According to r2SCAN, HgLaAsO [P4/nmm] (remark: without LO-TO splitting) has a maximum zone-center phonon frequency (no LO-TO splitting) of 382 cm⁻¹. According to PBEsol, SnAg2Sb [R-3m] (remark: without LO-TO splitting) has a maximum zone-center phonon frequency (no LO-TO splitting) of 125 cm⁻¹. At the Stillinger-Weber (force field) level, Zn3S2Te [Imm2] (remark: without LO-TO splitting) shows a maximum zone-center phonon frequency (no LO-TO splitting) of 445 cm⁻¹. According to PBEsol, BaCu2GeS3Se [P1] (+1% biaxial strain in the (100) plane) (remark: without LO-TO splitting) has a maximum zone-center phonon frequency (no LO-TO splitting) of 378 cm⁻¹. According to MACE-MPA-0 (machine-learned potential), Y2O2S [P-3m1] (on the lattice of Bi2O2S) (remark: without LO-TO splitting) has a maximum zone-center phonon frequency (no LO-TO splitting) of 391 cm⁻¹. At the PBEsol level, LiRbTe [P-6m2] (remark: without LO-TO splitting) shows a maximum zone-center phonon frequency (no LO-TO splitting) of 339 cm⁻¹. At the PBEsol level, Sn2PbSiO8 [Cmmm] (remark: without LO-TO splitting) shows a maximum zone-center phonon frequency (no LO-TO splitting) of 757 cm⁻¹. According to rVV10, PbCdSSe [P-6m2] (remark: without LO-TO splitting) has a maximum zone-center phonon frequency (no LO-TO splitting) of 225 cm⁻¹.